With DFT (PBEsol), we obtain for neutral antisite Nb on the Al sublattice (NbAl) (next to 8 Al, 3 Nb and 1 Ta) in monoclinic ordered Ta0.5Nb0.5Al3 in C2/m (24-atom cell, from the pure elements) a formation energy of 1.82 eV.
Calculations on LiRh2As in Fm-3m with DFT (PBEsol) yield a lattice constant a of 5.851 Å.
With DFT (PBEsol), we obtain for the (010) facet of orthorhombic ordered W0.2Mo0.8C in Amm2 (14.5 Å film) a work function of 4.31 eV.
Calculations on the (100) facet of ε-Cu3Sn in Pmmn (6.4 Å film) with DFT (LDA) yield a work function of 4.73 eV.
Calculations on the (11-20) facet of moncheite (platinum ditelluride) (8.1 Å film) with DFT (PBE) yield a density of states within about 0.2 eV of the Fermi level of 0.678 states/eV per atom.
With DFT (PBE), we obtain for the (100) facet of tetragonal HfCoNiSi2 in I-4m2 (5.5 Å film) a net magnetic moment of 0.04 μB/atom.
Calculations on monoclinic Ge4SSe2Te in Pm with rVV10 yield a lattice constant a of 4.604 Å, a lattice constant b of 3.964 Å and a lattice constant c of 11.25 Å.
Calculations on triclinic Ti2SiGeN4O2 in P1 with DFT (PBEsol) (remark: doubtful) yield a hole mass (harmonic mean over directions) of 1.775 m_e and a highest zone-centre vibration of the computed cell of 943.0 cm⁻¹.
Calculations on orthorhombic ThPd in Pnma with DFT (r2SCAN) yield a formation energy of -0.78 eV/atom.
With DFT (PBE), we obtain for a Sn atom occupying an In lattice site (SnIn) (site 2 of 2) in cubic indium oxide (1 in 16) a lattice constant a of 10.32 Å, a mean distance from the doped site to its 6 nearest neighbours of 2.130 Å and a change in volume per atom of 0.582 %.
With DFT (LDA), we obtain for the (001) facet of monoclinic ordered Ge0.5Si0.5O2 in P21/c (4.7 Å film) a computed band gap of 4.57 eV.
With PET-OMAD-S (machine-learned potential), we obtain for monoclinic Zn2GeSiN4 in Pc a shear modulus (Hill average) of 102.9 GPa and a Young's modulus (Hill average) of 260.9 GPa.